Ta4Rh5In (P4/mmm), (110) surface, 8.1 Å film | HSE12s (remark: doubtful: it includes the strain energy of another functional's geometry) | γ_surf 2.50 J/m2
MgCu2SiS2Se2 (Fmm2), (110) surface, 13.8 Å film | DFT-HSE06 | γ_surf 0.63 J/m2
Al1 Cl6 Fr2 K1 (Fm-3m), Na substitutional on K (Na(K)), 1 in 4 | mBEEF (remark: doubtful: it includes the strain energy of another functional's geometry) | ΔE_sub 0.64 eV
Ru2B3 (P63/mmc), Pd substituting for Ru, 3.57% Pd | DFT-r2SCAN | near-Fermi-level density of states (DOS, window half-width ≈ 0.4 eV) 0.212 states/eV per atom
Co2 Ni1 Si5 V1(100) (Imm2), 5.6 Å film | DFT-r2SCAN | average distance from each atom to its closest neighbor 2.275 angstrom | slab thickness between the outermost nuclei 3.799 angstrom | minimum nearest-neighbour distance 2.225 angstrom
MgYRh (Pnma), Al substituting for Mg, 1 in 8 | mBEEF (remark: doubtful: it includes the strain energy of another functional's geometry) | ΔE_sub -0.79 eV
In2 Ti3 (R-3m) | DFT-r2SCAN | near-Fermi-level density of states (DOS, window half-width ≈ 0.2 eV) 0.687 states/eV per atom | spin polarization near E_F -31.11 % | highest spin moment of any atom 0.872 μ_B
Al2 Ga1 In3 N6(100) (C2), 9.9 Å film | MS0 | theoretical smallest direct gap 1.258 eV
Cd1 O1, film, in (101) orientation,, about 10 Å thick, with Mg for the outermost Cd | HLE17 | electron affinity χ 4.74 eV
Au7Zn (Fm-3m), Al substituting for Zn, 1 in 4 | DFT-PBEsol | near-Fermi-level density of states (DOS, window half-width ≈ 0.4 eV) 0.311 states/eV per atom
Al6 Ge5 (R-3c), C substitutional on Al (C(Al)), 2.78% C | DFT-PBEsol | lattice parameter a 11.38 angstrom | lattice parameter c 11.54 angstrom | ΔV/V (per-atom volumes) -1.563 %
Cd3HgZn4S8 (Pm), neutral Hg-on-Zn antisite (site 3 of 4), 32-atom cell, from the pure elements | MS0 (remark: doubtful: it includes the strain energy of another functional's geometry) | formation enthalpy 1.25 eV